DFT results

We ran r2SCAN meta-GGA on a (01-15)-oriented surface of Sc3N2 (R-3m) and found that its WF is 2.78 eV.
When a (20-3)-oriented surface of Sc5O7 (C2/m) is calculated with r²SCAN+rVV10, the WF is 3.45 eV.